compound  space group  case  functional  result
WMoSe4  -  sheet  DFT (LDA)  electron affinity χ 3.8 eV
Al$_2$Ni  P-3m1, No. 164  -0.8% uniaxial strain along [0001]  DFT-PBEsol  average strain perpendicular to the loading direction 0.182 %